When Fe2O(O2)2 (Imm2) is calculated with r²SCAN+U, the μ_0M of the weak FM component is 3.8 mT.